RbCe2Se3 (P63/mmc) by r2SCAN+rVV10 -> max. atomic-sphere spin moment m_s 1.06 μB
CaPd4Zn8 (I4/mmm) by r²SCAN -> free-carrier plasma frequency 6.23 eV, root mean square (RMS) electron velocity on the Fermi surface 7.95 ×10⁵ m/s, bulk resistivity × electron mean free path 10.8 ×10⁻¹⁶ Ω m², minimum plasma frequency 4.32 eV, ω_p,max 7.00 eV, product of resistivity and electron mean free path along the most favourable axis 8.70 ×10⁻¹⁶ Ω m²
gamma-BaP2O6 by r²SCAN -> elastic modulus c46 -0.7 GPa
orthorhombic Y2NpO6 (No. 71) by r²SCAN -> calculated bandgap energy 0.63 eV
monoclinic Bi2Se3 (No. 12) by r2SCAN+rVV10 -> VB1–VB2 splitting 0.23 eV
Ni6Cu5Si (Cmmm) by r²SCAN -> CIE 1976 lightness 82, redness (a*) 0.00, b* 7, C*_ab 7
triclinic C10H10BrNS (No. 2) by r2SCAN+rVV10 -> unsigned quadrupole coupling constant (QCC) of S 27.6 MHz, max. NQR freq. (S) 14.3 MHz, main component V_zz of the EFG tensor at Br 3.39 ×10²¹ V/m², EFG asymmetry (Br) 0.23, unsigned quadrupole coupling constant (QCC) of Br 25.3 MHz, max. NQR freq. (Br) 12.8 MHz
monoclinic AgPd2Te6 (No. 12) by r2SCAN+rVV10 -> E_form -0.16 eV atom⁻¹
orthorhombic Y4AuCSb (No. 63) by r²SCAN -> ε′(633 nm) 6.1, imaginary part of the relative permittivity at 633 nm 12
monoclinic CaLaN4 (No. 5) by r²SCAN -> elastic shear modulus 35.4 GPa, Young's modulus 93.0 GPa, Poisson coefficient 0.31, density ρ 4.67 g cm⁻³, K 82.3 GPa, A^U 1.4
monoclinic TaTeSe (No. 11) by r2SCAN+rVV10 -> mean imaginary part of the interband dielectric function from 800 to 2500 nm 17
monoclinic Na2SmYTe4 (No. 10) by HSE (remark: 4f levels left out) -> calculated E_g (direct) 1.76 eV, calculated fundamental gap including spin–orbit effects 1.46 eV, calculated smallest same-k valence-to-conduction gap with SOC 1.46 eV
monoclinic RbCuCl3 (No. 15) by r²SCAN -> hole eff. mass (9° from c) 11 m_0, hole effective mass at 9° from the a* axis 19 m_0, b-axis hole mass m_h,b 40 m_0
tetragonal Ni2Pd9Zn (No. 123) by r²SCAN -> E_form -0.09 eV atom⁻¹
tetragonal Mg3VRh4 (No. 123) by r²SCAN -> average Bader charge of Mg 1.58 e, average Bader charge of V 1.23 e, average Bader charge of Rh -1.49 e
HfGe2 (Cmcm) by r²SCAN -> Hf 5d PDOS at E_F (states/eV/Hf atom) 0.35, Ge 4s PDOS at E_F (states/eV/Ge atom) 0.054, Ge 4p PDOS at E_F (states/eV/Ge atom) 0.14
monoclinic C12H12Cl2N2Zn (No. 11) by r2SCAN+rVV10 -> average Bader charge of N -1.35 e, average Bader charge of H 0.08 e, average Bader charge of Zn 1.18 e, average Bader charge of C 0.16 e, average Bader charge of Cl -0.68 e
trigonal BaMgAg2Zn2 (No. 164) by r²SCAN -> barium 5p occupation number per atom 6.0, occupied Ba 5p band centre relative to E_F -14.05 eV, silver 4d occupation number per atom 9.9, occupied Ag 4d band centre relative to E_F -5.19 eV, zinc 3d occupation number per atom 10, occupied Zn 3d band centre relative to E_F -7.47 eV
W2CoRh (P4/mmm) by r²SCAN -> average Bader charge of W 0.52 e, average Bader charge of Co -0.36 e, average Bader charge of Rh -0.68 e
hexagonal Y3Pt2Zn3 (No. 189) by r²SCAN -> yttrium 4d occupation number per atom 2.3, occupied Y 4d band centre relative to E_F -2.52 eV, platinum 5d occupation number per atom 9.1, occupied Pt 5d band centre relative to E_F -3.67 eV, zinc 3d occupation number per atom 10, occupied Zn 3d band centre relative to E_F -7.31 eV
tetragonal Y2Pt4CuSb3 (No. 115) by r²SCAN -> E_form -0.78 eV atom⁻¹
tetragonal YSc2AuN (No. 123) by r²SCAN -> resistivity–mean free path product along the worst axis 36.1 ×10⁻¹⁶ Ω m², degree of spin polarization of the current -43 %
MnVO4 (Cm) by r2SCAN+U -> average Bader charge of Mn 1.89 e, average Bader charge of V 2.35 e, average Bader charge of O -1.06 e
BaNbF6 (P-1) by r²SCAN -> elastic modulus c24 -3.5 GPa, elastic modulus c25 6.5 GPa, elastic modulus c26 2.1 GPa, elastic modulus c34 -5.3 GPa, elastic modulus c35 5.0 GPa, elastic modulus c36 -6.0 GPa
trigonal NaCu4S4 (No. 164) by r²SCAN -> E_form -0.48 eV atom⁻¹
rhombohedral ZrNb3O6 (No. 148) by r²SCAN -> first-neighbor distance r(Zr–O) 2.02 Å, first-neighbor distance r(Nb–O) 2.04 Å
orthorhombic NbCoNiRh (No. 47) by r²SCAN -> unsigned quadrupole coupling constant (QCC) of Co 34.0 MHz, max. NQR freq. (Co) 7.07 MHz, main component V_zz of the EFG tensor at Ni 1.73 ×10²¹ V/m², EFG asymmetry (Ni) 0.52, unsigned quadrupole coupling constant (QCC) of Ni 6.77 MHz, max. NQR freq. (Ni) 3.53 MHz
tetragonal Sc2TiRu3 (No. 123) by r²SCAN -> 400–700 nm absorption cross section per volume of a sphere in water in the small-particle limit 9.9 μm²/μm³, 700–1350 nm absorption cross section per volume of a sphere in water in the small-particle limit 8.0 μm²/μm³
monoclinic K2NaInBr4 (No. 10) by r2SCAN+rVV10 -> VB1–VB2 splitting 1.70 eV
L21 ScCo2Ge by r²SCAN -> unscreened Drude plasma energy 3.82 eV, energy of the lowest plasmon mode 16.38 eV, solar absorptance of an opaque sample 51 %, daylight transmission at 10 nm thickness 22 %, mean imaginary part of the interband dielectric function from 800 to 2500 nm 15
PdV2Se2S4 (C2/m) by r2SCAN+rVV10 (remark: metallic, and in good metals electrons carry most of the heat) -> bulk modulus divided by modulus of rigidity 1.85, v_l 3.97 km s⁻¹, shear-wave speed c_s 2.22 km s⁻¹, average acoustic velocity 2.47 km s⁻¹, characteristic Debye temperature Θ 279 K, κ_L,min 0.67 W/m-K
orthorhombic K2SbF5 (No. 63) by r2SCAN shifted to the HSE06 gap -> direct optical absorption onset E_onset at 1 μm⁻¹ 6.23 eV, calculated offset of the absorption onset above the band gap 0.15 eV, direct optical absorption onset E_onset at 10 μm⁻¹ 6.26 eV, linear absorption coefficient (direct transitions, 589 nm) 0.00 per μm, theoretical maximum power conversion efficiency of a 0.5 μm thick solar cell from direct absorption 0.0 %